First-principles data

formula, symmetry, system, functional, remark, work function φ [eV]
tetragonal Cu5Mo(110), "P4/mmm, No. 123", 9.0 Å slab, HSE06, -, 4.19
monoclinic CCoLa(010), "P21/c, No. 14", 9.4 Å slab, HSE12s+SOC, -, 2.56
YRuSi, P4/nmm, "(100) surface, 14.6 Å film", r²SCAN, -, 3.72
monoclinic AuSn2(001), "C2/c, No. 15", 6.4 Å slab, HISS, -, 4.50
hexagonal AgGeSc(11-20), "P-6m2, No. 187", 6.5 Å slab, r²SCAN, -, 4.24
monoclinic NbTa10(001), "C2/m, No. 12", 21.3 Å slab, r²SCAN, -, 3.74
IrNiO4, -, "slab model of the (010) surface, film thickness ca. 12 Å, Miller indices {110} in the underlying tetragonal lattice, C substitution at the outermost O positions", r²SCAN, doubtful: the cell isn't fully relaxed, 5.31
Mg2Rh6C, Fm-3m, "(111) surface, 4.5 Å film", r²SCAN, -, 4.72
hexagonal AlAuNb(11-20), "P-6m2, No. 187", 10.9 Å slab, MS-B86bl, doubtful: the smearing may have much effect on the result, 4.47
monoclinic CaGa2La2Ni4(010), "C2/m, No. 12", 8.3 Å slab, HSE06, -, 3.07
rhombohedral Cu3Pt3Ti2(10-10), "R32, No. 155", 10.1 Å slab, r²SCAN, -, 4.43
orthorhombic CoHfSi3(100), "Cmmm, No. 65", 7.6 Å slab, PBEsol, -, 4.64
tetragonal Ca4NSb2(100), "I4/mmm, No. 139", 7.1 Å slab, HSE06, -, 3.43
tetragonal Al4HfTi2(101), "I4/mmm, No. 139", 4.1 Å slab, r²SCAN, -, 4.37
Ge2LaPtRh, -, "slab model of the (100) surface, slab thickness of about 8 Å, indexed in the ordered cell, Pt atoms nearest the surface replaced with Ru", PBEsol, -, 3.92
trigonal CrMo2N4Ru(11-20), "P3m1, No. 156", 7.0 Å slab, LDA, -, 4.54